## TlAsI4 (space group Cmmm)
DFT (PBEsol) results
remark: doubtful: the gap is so narrow that the bands may be inverted
me*: 0.23 m_e

## Sc2TaNbO8 (space group P2)
vdW-DF2 results
me*: 1.89 m_e

## YSc2InN4 (space group P2/m), ε_biax = +1.2% in the (001) plane
r2SCAN meta-GGA results
me*: 0.34 m_e

## MgCdZn4O6 (space group R3)
PW91 results
me*: 0.18 m_e